{"compound": "BF* + * → B* + F* on Ru(0001), with * a surface site", "method": "harmonic transition-state theory on rev-vdW-DF2", "remark": "this method missed its lab check on barriers", "log10 kf(200 °C) in s⁻¹": -8.3, "log10 kf(300 °C) in s⁻¹": -4.7, "log10 kf(400 °C) in s⁻¹": -2.1, "base-10 logarithm of the per-site reverse rate constant in s⁻¹ at 300 °C and unit coverages": 7.0}
{"compound": "MoOCl3* → MoCl3* + O* on Mo(321)", "method": "harmonic transition-state theory on rev-vdW-DF2", "remark": "this method missed its lab check on barriers; it probably has a faster way to split; a reactant or product has no intact minimum; further bonds break past the saddle", "log10 kf(200 °C) in s⁻¹": 8.1, "log10 kf(300 °C) in s⁻¹": 9.1, "log10 kf(400 °C) in s⁻¹": 9.8, "log10 γ at 300 °C, γ = reaction probability per gas-surface collision": 0.0}